Computed values

At the DFT-r2SCAN level, an O atom (bonded to 2 In and 2 Zn; 2.98 Å from the defect) at interstitial H (charge -1; as H on metal; nearest metals Zn at 1.7 Å, Zn at 1.9 Å, Zn at 2.1 Å, Ga at 2.7 Å and Zn at 2.7 Å) in low-density amorphous structure of InGaZnO4 at 5.53 grams per cubic centimetre (remark: such values missed their lab check; a learned potential made the glass; usually not the lowest form at this charge) shows a ¹⁷O C_Q of 3.66 MHz and an asymmetry ηQ of the quadrupole coupling tensor of 0.35.
According to DFT-r2SCAN, an O atom (bonded to 3 In; 3.18 Å from the defect) at interstitial H (charge -1; as a hydroxyl; nearest metals Zn at 2.5 Å, In at 2.6 Å, In at 2.6 Å, In at 3.0 Å and In at 3.3 Å) in a-In–Ga–Zn–O with cation ratio In:Ga:Zn = 10:1:1 (remark: such values missed their lab check; a learned potential made the glass; it may ionize in a larger cell; metals trap two of the electrons, and in HSE06 such forms are almost never as stable as charge +1) has a ¹⁷O C_Q of 5.28 MHz and an asymmetry ηQ of the quadrupole coupling tensor of 0.14.
At the HSE06 on r2SCAN geometries level, an O atom (bonded to 4 Zn; 2.70 Å from the defect) at an O vacancy holding two H (charge 0; as two H on metals; the missing O was bonded to 4 Zn; nearest metals Zn at 1.7 Å, Zn at 1.8 Å, Zn at 2.8 Å, Zn at 2.9 Å and Zn at 3.7 Å) in amorphous GaZnO_x (Ga/Zn = 1/5) (remark: such values missed their lab check; a learned potential made the glass) shows a ¹⁷O C_Q of 1.48 MHz.
At the HSE06 on r2SCAN geometries level, an O atom (bonded to 3 In and 1 Zn; 3.53 Å from the defect) at an O vacancy (charge 0; the missing O was bonded to 4 In; nearest metals In at 1.7 Å, In at 2.2 Å, In at 2.3 Å, In at 2.6 Å and Zn at 3.1 Å) in amorphous In-Zn oxide (In:Zn = 1:1) (remark: such values missed their lab check; a learned potential made the glass; includes a lasting rearrangement of the glass) shows a ¹⁷O C_Q of -2.31 MHz.
According to LAK on r2SCAN geometries, an O atom (bonded to 1 In, 1 Ga and 1 Zn; 3.29 Å from the defect) at an O vacancy holding one H (charge -1; as H on metal; the missing O was bonded to 2 In, 1 Ga and 1 Zn; nearest metals In at 2.1 Å, Zn at 2.1 Å, Ga at 2.1 Å, In at 2.2 Å and Zn at 3.3 Å) in a-In–Ga–Zn–O with cation ratio In:Ga:Zn = 2:1:3 (remark: such values missed their lab check; a learned potential made the glass; metals trap two of the electrons, and in HSE06 such forms are almost never as stable as charge +1; includes a lasting rearrangement of the glass) has a ¹⁷O C_Q of 4.72 MHz.
At the HSE06 on r2SCAN geometries level, an O atom (bonded to 1 In, 1 Ga and 1 Zn; 3.53 Å from the defect) at interstitial H (charge +1; as a hydroxyl; nearest metals In at 2.5 Å, Zn at 2.5 Å, Zn at 2.5 Å, Ga at 2.7 Å and Ga at 3.0 Å) in a-In–Ga–Zn–O with cation ratio In:Ga:Zn = 3:1:2 (remark: such values missed their lab check; a learned potential made the glass) shows a ¹⁷O C_Q of 4.59 MHz.
At the HSE06 on r2SCAN geometries level, an O atom (bonded to 3 In and 2 Zn at 2.01 to 2.61 Å) in amorphous In-Ga-Zn oxide (In:Ga:Zn = 5:1:3) (defect-free, quenched sample 2) (remark: such values missed their lab check; a learned potential made the glass) shows a ¹⁷O C_Q of 3.67 MHz.
At the LAK on r2SCAN geometries level, an O atom (bonded to 1 In and 2 Ga at 1.84 to 2.09 Å) in amorphous InGaO_x (In/Ga = 1/1) (quenched structure 4, no defects) (remark: such values missed their lab check; a learned potential made the glass) shows a ¹⁷O C_Q of 5.34 MHz.
According to HSE06 on r2SCAN geometries, an O atom (bonded to 2 Ga and 2 Zn; 3.24 Å from the defect) at an O vacancy holding one H (charge -1; as H on metal; the missing O was bonded to 2 Ga and 1 Zn; nearest metals Ga at 1.9 Å, Zn at 1.9 Å, Ga at 2.4 Å, Zn at 3.2 Å and Ga at 3.3 Å) in amorphous GaZnO_x (Ga/Zn = 1/1) (remark: such values missed their lab check; a learned potential made the glass; metals trap two of the electrons, and in HSE06 such forms are almost never as stable as charge +1) has a ¹⁷O C_Q of 2.51 MHz.
According to DFT-r2SCAN, an O atom (bonded to 4 In; 2.54 Å from the defect) (the lower in coupling of 2 such) at interstitial H (charge -1; as H on metal; nearest metals In at 1.7 Å, In at 2.1 Å, In at 3.1 Å, Ga at 3.2 Å and Ga at 3.4 Å) in a-In–Ga–Zn–O with cation ratio In:Ga:Zn = 4:1:1 (remark: such values missed their lab check; a learned potential made the glass; usually not the lowest form at this charge) has a ¹⁷O C_Q of -1.37 MHz and an asymmetry ηQ of the quadrupole coupling tensor of 0.75.
At the LAK on r2SCAN geometries level, an O atom (bonded to 3 In and 1 Zn; 3.26 Å from the defect) at an O vacancy (charge 0; the missing O was bonded to 1 In, 2 Ga and 1 Zn; nearest metals Ga at 1.6 Å, In at 1.7 Å, Ga at 2.5 Å, Zn at 2.6 Å and In at 3.8 Å) in a-In–Ga–Zn–O with cation ratio In:Ga:Zn = 1:2:1 (remark: such values missed their lab check; a learned potential made the glass) shows a ¹⁷O C_Q of -3.22 MHz.
According to DFT-r2SCAN, an O atom (bonded to 1 In, 1 Ga and 1 Zn; 3.56 Å from the defect) at interstitial H (charge +1; as a hydroxyl; nearest metals Zn at 2.5 Å, In at 2.7 Å, Zn at 2.8 Å, Ga at 3.0 Å and Zn at 3.0 Å) in a-In–Ga–Zn–O with cation ratio In:Ga:Zn = 1:3:2 (remark: such values missed their lab check; a learned potential made the glass) has a ¹⁷O C_Q of 3.46 MHz and an asymmetry ηQ of the quadrupole coupling tensor of 0.42.
According to DFT-r2SCAN, an O atom (bonded to 3 In; 3.20 Å from the defect) at an O vacancy (charge +2; the missing O was bonded to 2 In and 1 Ga; nearest metals In at 2.2 Å, Ga at 2.3 Å, In at 2.6 Å, In at 3.0 Å and Ga at 3.4 Å) in a-In–Ga–Zn–O with cation ratio In:Ga:Zn = 3:2:1 (remark: such values missed their lab check; a learned potential made the glass; the sign means little, as η is near 1) has a ¹⁷O C_Q of -4.84 MHz and an asymmetry ηQ of the quadrupole coupling tensor of 1.
At the DFT-r2SCAN level, an O atom (bonded to 4 In at 2.11 to 2.28 Å) in amorphous In-Ga-Zn oxide (In:Ga:Zn = 2:2:1) (defect-free, quenched sample 2) (remark: such values missed their lab check; a learned potential made the glass) shows a ¹⁷O C_Q of 1.84 MHz and an asymmetry ηQ of the quadrupole coupling tensor of 0.71.
According to r2SCAN with semicore states, an O atom (bonded to 2 In and 1 Ga at 1.84 to 2.16 Å) in amorphous In-Ga oxide (In:Ga = 3:1) (defect-free, quenched sample 3) (remark: such values missed their lab check; a learned potential made the glass) has a ¹⁷O C_Q of 5.28 MHz.
According to DFT-r2SCAN, an O atom (bonded to 2 In and 2 Zn; 2.71 Å from the defect) at an O vacancy holding two H (charge 0; as two H on metals; the missing O was bonded to 2 In and 2 Zn; nearest metals Zn at 1.9 Å, Zn at 2.3 Å, In at 2.4 Å, In at 2.6 Å and Zn at 2.7 Å) in amorphous InZnO_x (In/Zn = 1/3) (remark: such values missed their lab check; a learned potential made the glass; includes a lasting rearrangement of the glass) has a ¹⁷O C_Q of -3.53 MHz and an asymmetry ηQ of the quadrupole coupling tensor of 0.89.
According to DFT-r2SCAN, an O atom (bonded to 1 Ga and 2 Zn; 2.82 Å from the defect) at an O vacancy (charge +2; the missing O was bonded to 2 Ga and 1 Zn; nearest metals Zn at 1.9 Å, Ga at 2.2 Å, Zn at 2.5 Å, Zn at 2.6 Å and Ga at 2.9 Å) in a-In–Ga–Zn–O with cation ratio In:Ga:Zn = 1:1:2 (remark: such values missed their lab check; a learned potential made the glass; includes a lasting rearrangement of the glass; the sign means little, as η is near 1) has a ¹⁷O C_Q of -5.65 MHz and an asymmetry ηQ of the quadrupole coupling tensor of 0.92.
At the DFT-r2SCAN level, an O atom (bonded to 2 In and 2 Ga; to 1 In and 2 Ga without the defect; 3.48 Å from the defect) at interstitial H (charge -1; as a hydroxyl; nearest metals Ga at 2.3 Å, In at 2.6 Å, Ga at 2.7 Å, In at 3.0 Å and Ga at 3.5 Å) in amorphous InGaO_x (In/Ga = 2/1) (remark: such values missed their lab check; a learned potential made the glass; it may ionize in a larger cell; metals trap two of the electrons, and in HSE06 such forms are almost never as stable as charge +1; includes a lasting rearrangement of the glass; the sign means little, as η is near 1) shows a ¹⁷O C_Q of 2.97 MHz and an asymmetry ηQ of the quadrupole coupling tensor of 0.97.
According to LAK on r2SCAN geometries, an O atom (bonded to 2 Ga and 2 Zn; 2.92 Å from the defect) at an O vacancy (charge 0; the missing O was bonded to 2 Ga and 1 Zn; nearest metals Zn at 1.5 Å, Ga at 1.6 Å, Ga at 2.3 Å, Ga at 2.5 Å and Ga at 3.4 Å) in a-In–Ga–Zn–O with cation ratio In:Ga:Zn = 2:1:1 (remark: such values missed their lab check; a learned potential made the glass; the sign means little, as η is near 1) has a ¹⁷O C_Q of -2.21 MHz.
At the HSE06 on r2SCAN geometries level, an O atom (bonded to 4 Zn; 2.53 Å from the defect) at interstitial H (charge -1; as H on metal; nearest metals Ga at 1.6 Å, Zn at 2.0 Å, Zn at 2.1 Å, Zn at 3.2 Å and Zn at 3.3 Å) in a-In–Ga–Zn–O with cation ratio In:Ga:Zn = 1:3:6 (remark: such values missed their lab check; a learned potential made the glass; usually not the lowest form at this charge) shows a ¹⁷O C_Q of 1.54 MHz.
At the HSE06 on r2SCAN geometries level, an O atom (bonded to 1 In, 1 Ga and 1 Zn; to 2 In, 1 Ga and 1 Zn without the defect; 3.82 Å from the defect) at interstitial H (charge -1; as H on metal; nearest metals Zn at 1.7 Å, In at 1.8 Å, Zn at 2.6 Å, Ga at 3.2 Å and Zn at 3.2 Å) in amorphous In-Ga-Zn oxide (In:Ga:Zn = 1:1:4) (remark: such values missed their lab check; a learned potential made the glass; usually not the lowest form at this charge) shows a ¹⁷O C_Q of 4.53 MHz.
At the DFT-r2SCAN level, an O atom (bonded to 3 In and 1 Zn; 3.30 Å from the defect) at interstitial H (charge -1; as H on metal; nearest metals In at 1.8 Å, In at 2.1 Å, In at 2.7 Å, Zn at 3.1 Å and Zn at 3.4 Å) in amorphous InZnO_x (In/Zn = 2/1) (remark: such values missed their lab check; a learned potential made the glass; usually not the lowest form at this charge) shows a ¹⁷O C_Q of -1.38 MHz and an asymmetry ηQ of the quadrupole coupling tensor of 0.61.
At the DFT-r2SCAN level, an O atom (bonded to 4 In; 3.91 Å from the defect) at interstitial H (charge +1; as a hydroxyl; nearest metals In at 2.6 Å, In at 2.6 Å, In at 2.9 Å, In at 3.0 Å and In at 3.2 Å) in glassy In2O3 (remark: such values missed their lab check; a learned potential made the glass; the sign means little, as η is near 1) shows a ¹⁷O C_Q of -1.52 MHz and an asymmetry ηQ of the quadrupole coupling tensor of 0.91.
At the HSE06 on r2SCAN geometries level, an O atom (bonded to 3 In and 1 Zn; 2.91 Å from the defect) at interstitial H (charge +1; as a hydroxyl; nearest metals Zn at 2.4 Å, Zn at 2.5 Å, Ga at 2.6 Å, In at 2.7 Å and In at 2.8 Å) in a-In–Ga–Zn–O with cation ratio In:Ga:Zn = 4:2:3 (remark: such values missed their lab check; a learned potential made the glass; the sign means little, as η is near 1) shows a ¹⁷O C_Q of -0.79 MHz.
At the DFT-r2SCAN level, an O atom (bonded to 2 In and 2 Zn; 2.90 Å from the defect) at an O vacancy holding one H (charge -1; as H on metal; the missing O was bonded to 4 Zn; nearest metals Zn at 1.8 Å, Zn at 1.9 Å, Zn at 2.4 Å, Zn at 2.6 Å and Zn at 3.2 Å) in amorphous InZnO_x (In/Zn = 1/5) (remark: such values missed their lab check; a learned potential made the glass; it may ionize in a larger cell; metals trap two of the electrons, and in HSE06 such forms are almost never as stable as charge +1; the sign means little, as η is near 1) shows a ¹⁷O C_Q of 2.34 MHz and an asymmetry ηQ of the quadrupole coupling tensor of 0.96.
At the HSE06 on r2SCAN geometries level, an O atom (bonded to 1 In and 2 Ga at 1.83 to 2.16 Å) (the higher in coupling of 2 such) in a-In–Ga–Zn–O with cation ratio In:Ga:Zn = 1:4:1 (quenched structure 1, no defects) (remark: such values missed their lab check; a learned potential made the glass) shows a ¹⁷O C_Q of 5.62 MHz.
At the LAK on r2SCAN geometries level, an O atom (bonded to 3 Ga; 3.37 Å from the defect) at interstitial H (charge +1; as a hydroxyl; nearest metals Ga at 2.3 Å, Ga at 2.6 Å, Ga at 2.6 Å, Ga at 2.7 Å and Ga at 2.9 Å) in amorphous In-Ga oxide (In:Ga = 1:5) (remark: such values missed their lab check; a learned potential made the glass) shows a ¹⁷O C_Q of 3.78 MHz.
At the DFT-r2SCAN level, an O atom (bonded to 2 In and 2 Zn; 2.94 Å from the defect) at an O vacancy holding one H (charge -1; as H on metal; the missing O was bonded to 3 In; nearest metals In at 1.9 Å, In at 2.2 Å, In at 2.4 Å, In at 2.5 Å and Ga at 3.6 Å) in a-In–Ga–Zn–O with cation ratio In:Ga:Zn = 5:1:6 (remark: such values missed their lab check; a learned potential made the glass; it may ionize in a larger cell; metals trap two of the electrons, and in HSE06 such forms are almost never as stable as charge +1; includes a lasting rearrangement of the glass) shows a ¹⁷O C_Q of -1.30 MHz and an asymmetry ηQ of the quadrupole coupling tensor of 0.38.
At the LAK on r2SCAN geometries level, an O atom (bonded to 3 In and 1 Ga; 3.33 Å from the defect) at an O vacancy (charge +2; the missing O was bonded to 2 In and 1 Zn; nearest metals In at 2.1 Å, In at 2.4 Å, Zn at 2.7 Å, Ga at 3.1 Å and Zn at 3.4 Å) in a-In–Ga–Zn–O with cation ratio In:Ga:Zn = 2:1:2 (remark: such values missed their lab check; a learned potential made the glass) shows a ¹⁷O C_Q of -1.21 MHz.
According to r2SCAN with semicore states, an O atom (bonded to 2 In and 1 Ga at 1.82 to 2.15 Å) (the higher in coupling of 2 such) in amorphous In-Ga oxide (In:Ga = 1:2) (defect-free, quenched sample 2) (remark: such values missed their lab check; a learned potential made the glass) has a ¹⁷O C_Q of 4.83 MHz.